Simulation summary

Compound & Symmetry & Method & Result \\
\hline
Ge$_2$Mn$_2$Yb & I4/mmm, tetragonal & r²SCAN & stiffness matrix element C$_{11}$ 139 GPa; stiffness matrix element C$_{12}$ 18.3 GPa; stiffness matrix element C$_{13}$ 44.2 GPa; stiffness matrix element C$_{33}$ 155 GPa; stiffness matrix element C$_{44}$ 47.7 GPa; stiffness matrix element C$_{66}$ 41.3 GPa \\
Ba$_2$NRh$_2$Sn$_2$ & C2/m, monoclinic & r²SCAN & stiffness matrix element C$_{11}$ 56.0 GPa; stiffness matrix element C$_{12}$ 35.3 GPa; stiffness matrix element C$_{13}$ 38.0 GPa; stiffness matrix element C$_{22}$ 97.7 GPa; stiffness matrix element C$_{23}$ 52.4 GPa; stiffness matrix element C$_{33}$ 89.0 GPa \\